Q: What does PBE0-D3(BJ)//ωB97X-D3(BJ) give for gaseous IrH(CH3)Cl3 (remark: a species has a lower, rearranged form; strong spin-orbit coupling is left out)?
A: The energy of the triplet relative to the singlet is 8.5 kJ/mol.

Q: What does PW6B95-D3(BJ)//ωB97X-D3(BJ) give for gaseous Mo(N(CH3)2)3(SiHCl2)?
A: The energy of the triplet relative to the singlet is 12.0 kJ/mol.

Task: estimate the PBE0-D3(BJ)//ωB97X-D3(BJ) result for gaseous MoOCp(CO)(NO).
Answer: energy of the triplet relative to the singlet 26.8 kJ/mol

Task: estimate the PBE0-D3(BJ)//ωB97X-D3(BJ) result for gaseous Ni(SiCl3)Cl.
Answer: energy of the triplet relative to the singlet 12.8 kJ/mol